First-principles data

Q: What does optB88-vdW//rev-vdW-DF2 give for Ti(NH2)F* + H* -> Ti(NH2)* + HF* on N/Ti-terminated TiN (100) (remark: the same calculation in rev-vdW-DF2 missed its lab check; freeing the products takes more than this barrier; a much lower path may exist; a reactant or product has no intact minimum)?
A: The reaction barrier referenced to the separately adsorbed reactants is 2.68 eV.

Q: What does RPBE//rev-vdW-DF2 give for the Langmuir–Hinshelwood step IrF6* + Si* → IrF5* + SiF* on the (111) surface of Ir precovered with 7.8 Si per nm² (supercell area of 1.03 nm²) (remark: the surface itself rearranges; an adsorbed state may be short-lived; it may split as it lands; only an estimate, as no saddle converged; the top lies below the separated reactants or products)?
A: The reaction barrier referenced to the separately adsorbed reactants is -0.85 eV.

Task: estimate the rev-vdW-DF2 result for the elementary step CH3CN* + O* → CH2CN* + OH* on W(110) (remark: this method missed its lab check).
Answer: reaction barrier referenced to the separately adsorbed reactants 1.87 eV

Task: estimate the RPBE//rev-vdW-DF2 result for the conversion of adsorbed AlH(CH3)2I and adsorbed TiI3 into adsorbed Ti(CH3)I3 and adsorbed AlH(CH3)I on Al-terminated Al3Ti(110) (remark: a bond is so stretched that an adsorbate may be little more than its pieces).
Answer: reaction barrier referenced to the separately adsorbed reactants 0.86 eV

Q: What does optB88-vdW//rev-vdW-DF2 give for hydrogen abstraction from NH3* by acac*, yielding NH2* and Hacac*, on Co(0001) (Hacac: acetylacetone (enol), acac: acetylacetonate) (remark: the same calculation in rev-vdW-DF2 missed its lab check)?
A: The reaction barrier referenced to the separately adsorbed reactants is 1.07 eV.

Q: What does RPBE//rev-vdW-DF2 give for the reaction CuI* + Al* → AlI* + Cu* on Al-terminated θ-CuAl2(001) (remark: the saddle is only one stage's, and another may be higher; a lower minimum lies just before the saddle; DFT didn't follow the whole path; the top lies below the separated reactants or products)?
A: The reaction barrier referenced to the separately adsorbed reactants is 0.20 eV.

Task: estimate the optB88-vdW//rev-vdW-DF2 result for the elementary step CCHCHCHCC* + O* → CCCHCHCC* + OH* on Mo(111) (remark: the same calculation in rev-vdW-DF2 missed its lab check).
Answer: reaction barrier referenced to the separately adsorbed reactants 1.52 eV

Task: estimate the RPBE//rev-vdW-DF2 result for the reaction Rh(acac)(CO)2* + O* → Rh(acac)(CO)* + CO2* on Rh(111) precovered with 7.6 O per nm² (1.57 nm² cell, acac: acetylacetonate) (remark: the layer rearranges into a higher form than its reference, and a lower one may exist; the search may have missed a lower arrangement of the layer; the barrier may be too low, as DFT didn't follow the whole path; DFT didn't follow the whole path).
Answer: reaction barrier referenced to the separately adsorbed reactants 1.13 eV

Q: What does rev-vdW-DF2 give for the reaction Ru(C2H5)Cp(CO)2* + O* → Ru(C2H5)Cp(CO)* + CO2* on Ru(0001) (remark: this method missed its lab check; the saddle is only one stage's, and another may be higher; DFT didn't follow the whole path)?
A: The reaction barrier referenced to the separately adsorbed reactants is 1.56 eV.

Task: estimate the RPBE//rev-vdW-DF2 result for the surface reaction AlCl2* + NiCl2* ⟶ AlCl3* + NiCl* on the Al/Ni-terminated NiAl(110) slab (remark: the saddle is only one stage's, and another may be higher; DFT didn't follow the whole path).
Answer: reaction barrier referenced to the separately adsorbed reactants 0.44 eV

Q: What does RPBE//rev-vdW-DF2 give for the elementary step CH2C(O)CHNCH* + O* → CH2C(O)CHNC* + OH* on Cu(111)?
A: The reaction barrier referenced to the separately adsorbed reactants is 0.29 eV.

Q: What does rev-vdW-DF2 give for the reaction TiBr4* + Si* → TiBr3* + SiBr* on Si-terminated C54-TiSi2(111) (remark: this method missed its lab check; the surface itself rearranges; the barrier may be too low, as DFT didn't follow the whole path)?
A: The reaction barrier referenced to the separately adsorbed reactants is 0.34 eV.

Task: estimate the RPBE//rev-vdW-DF2 result for the reaction Ni(EtCp)2* + O* → Ni(cyclo[C(CHCH3)CHCHCHCH])(EtCp)* + OH* on Ni(111) (remark: the barrier may be too low, as DFT didn't follow the whole path).
Answer: reaction barrier referenced to the separately adsorbed reactants 1.07 eV

Task: estimate the rev-vdW-DF2 result for the β-Mo2N(001) surface reaction N2H4(ad) + O(ad) → NH2NH(ad) + OH(ad) (Mo/N termination) (remark: this method missed its lab check; a lower minimum lies just before the saddle; the top lies below the separated reactants or products).
Answer: reaction barrier referenced to the separately adsorbed reactants -0.14 eV

Task: estimate the rev-vdW-DF2 result for NH3* + O* -> NH2* + OH* on Al/Ir-terminated IrAl (110) (remark: this method missed its lab check; the saddle has no imaginary mode on a rigid slab).
Answer: reaction barrier referenced to the separately adsorbed reactants 0.90 eV

Q: What does RPBE//rev-vdW-DF2 give for the conversion of adsorbed MoF5 and adsorbed SiI3 into adsorbed MoF4 and adsorbed SiFI3 on Si-terminated Mo3Si(110)?
A: The reaction barrier referenced to the separately adsorbed reactants is 1.41 eV.

Q: What does rev-vdW-DF2 give for the surface reaction RhCl(PF3)2* + Al(CH3)2* ⟶ Al(CH3)2Cl* + Rh(PF3)2* on the Al/Rh-terminated RhAl(110) slab (remark: this method missed its lab check; only an estimate, as no saddle converged; the top lies below the separated reactants or products)?
A: The reaction barrier referenced to the separately adsorbed reactants is -0.31 eV.

Task: estimate the r²SCAN+rVV10//rev-vdW-DF2 result for Ta(NH)Br_ad + H_ad → Ta(NH)_ad + HBr_ad on TaN(10-11) (ε phase, N-terminated) (remark: the same calculation in rev-vdW-DF2 missed its lab check; only an estimate, as no saddle converged; the top lies below the separated reactants or products).
Answer: reaction barrier referenced to the separately adsorbed reactants 2.73 eV

Q: What does optB88-vdW//rev-vdW-DF2 give for the reaction ScCp2Cl* + Al(CH3)2* → ScCp2* + Al(CH3)2Cl* on Al/Sc-terminated Al3Sc(111) (remark: the same calculation in rev-vdW-DF2 missed its lab check; the saddle is only one stage's, and another may be higher; DFT didn't follow the whole path)?
A: The reaction barrier referenced to the separately adsorbed reactants is 0.50 eV.

Task: estimate the r²SCAN+rVV10//rev-vdW-DF2 result for the conversion of adsorbed TaI5 and adsorbed SiH3 into adsorbed TaI4 and adsorbed SiH3I on Si-terminated TaSi2(10-12) (remark: the same calculation in rev-vdW-DF2 missed its lab check; close to its periodic image, so may depend on the cell's size; the barrier may be far too high, as the path may not begin at the reactant's lowest pose; further bonds break past the saddle).
Answer: reaction barrier referenced to the separately adsorbed reactants 1.24 eV

Q: What does rev-vdW-DF2 give for the reaction H2* + F* → HF* + H* on Si-terminated hexagonal MoSi2(10-11) (remark: this method missed its lab check; DFT didn't follow the whole path)?
A: The reaction barrier referenced to the separately adsorbed reactants is 1.33 eV.

Q: What does r²SCAN+rVV10//rev-vdW-DF2 give for the reaction Hf(N(CH3)2)* + H* → Hf* + HN(CH3)2* on Si-terminated HfSi(210) (axes b < c < a) (remark: the same calculation in rev-vdW-DF2 missed its lab check; a lower minimum lies just before the saddle; only an estimate, as no saddle converged)?
A: The reaction barrier referenced to the separately adsorbed reactants is 1.38 eV.